the europium thulium oxide EuTm2O4 (Pnma, #62) was studied in harmonic phonons in HSE06 (as a correction to r2SCAN's, with PBEsol+U's Born charges), where its ⟨ωph⟩ (HSE06) equals 277 cm^-1, its HSE06 zero-point energy equals 51.5 meV/atom, its lowest phonon frequency at cell-doubling wavevectors (HSE06, negative if imaginary) equals 36 cm^-1, its HSE06 maximum phonon frequency ω_max equals 624 cm^-1, its HSE06 rms displacement of O along one axis at 0 K equals 0.0558 angstrom and its HSE06 mean force constant of O equals 153 N/m.
Within r2SCAN, CdZnSi2P4 (I-4, #82) is found to have a 1/α at 30.4 nm (TDDFT) of 48.7 nm, a 1/α at 58.4 nm (TDDFT) of 27.3 nm, a TD-DFT reflectivity R at λ = 30.4 nm of 0.18 % and a TD-DFT reflectivity R at λ = 58.4 nm of 5.9 %.